compound, space group, system, method, wire grid's extinction ratio at 310 nm [dB], wire grid's transmittance at 310 nm [%]
tetragonal Nb2 O3 Ti1, "P4/mmm, tetragonal", "gap: HSE06, wavelength: 310, period: 100, width: 30, height: 150", "Meep, on r2SCAN+U", 17.9, 54